When a neutral Ni vacancy (V_{Ni}) (site 2 of 3) in Ni5Ga6 (C2/m, No. 12) (supercell size: 33 atoms, chemical potential limit: Ni-rich) is calculated with r2SCAN+rVV10, the defect formation enthalpy ΔHf is 0.66 eV.
We ran optB88-vdW on S on the N site (S_{N}) (site 7 of 8) in Mo5Cr3N8 (P3m1, No. 156) (S doping level: 12.5%) and found that its density of states within about 0.4 eV of the Fermi energy is 0.638 states/eV per atom.
We ran HSE06 hybrid DFT on the NbFe3Ga2(10-10) surface (P-3m1, No. 164) (film thickness 7.1 Å) and found that its density of states within about 0.2 eV of the Fermi energy is 0.314 states/eV per atom, its near-EF spin polarization is 19.27 % and its maximum local spin moment is 2.913 μB.
We ran HSE06+D3 on a two-dimensional crystal of Re2SeTe3 (P-1, No. 2) (2 monolayers) and found that its EA is 3.77 eV.
When a (100) film of MnAu3 (about 8 Å thick, with Ag for the outermost Au) is calculated with HSE06 hybrid DFT, the magnetic moment is 1.12 μB/atom.
We ran vdW-DF2 on the (101) surface of Sc3Pt2In (P4/mmm) (9.4 Å film) and found that its density of states within about 0.2 eV of the Fermi energy is 0.774 states/eV per atom.
We ran HSEsol on HfTaSe2Te2 (P2/m, No. 10) and found that its calculated electronic band gap is 0.00 eV.
We ran HSE06 hybrid DFT on the YPd2Sn(110) surface (Fm-3m, No. 225) (film thickness 9.5 Å) (remark: doubtful: it includes the strain energy of another functional's geometry) and found that its surface formation energy is 1.07 J m⁻².
When the Mg2Pd3Zn(110) surface (P4/mmm, No. 123) (film thickness 4.2 Å) is calculated with r2SCAN meta-GGA, the surface formation energy is 1.30 J m⁻².
We ran PET-OMat-S (machine-learned potential) on Ca3Sn (P6_3/m, No. 176) and found that its Voigt–Reuss–Hill shear modulus is 15.15 GPa, its E_Hill is 36.93 GPa, its elastic tensor component C11 is 31.75 GPa, its elastic tensor component C12 is 8.92 GPa, its elastic tensor component C13 is 18.06 GPa and its elastic tensor component C33 is 59.30 GPa.
We ran TM on a neutral Nb vacancy (site 4 of 4) in Nb2WAlC2 (P3m1) (48-atom cell) and found that its density of states within about 0.4 eV of the Fermi energy is 0.397 states/eV per atom.
When Sn on the Ta site (Sn_{Ta}) in C15 TaCr2 (site fraction 1/8) is calculated with DFT (PBEsol), the substitutional energy is 0.61 eV.